Simulation summary

hexagonal Mg7Pb (space group P-6m2); SCAN; density of states within about 0.2 eV of the Fermi energy: 0.432 states/eV per atom
rhombohedral CoPd3 (space group R-3m), at 15 gigapascals; OFR2; density of states within about 0.2 eV of the Fermi energy: 0.954 states/eV per atom; avg. Fermi velocity v_F: 3.895 10⁵ m/s; spin polarization near the Fermi level: -41.66 %; maximum local spin moment: 2.004 μB; vs experiment: CoPd3 (phase not stated) at ambient pressure: ordered moment 1.92 μB (for Co, neutron diffraction)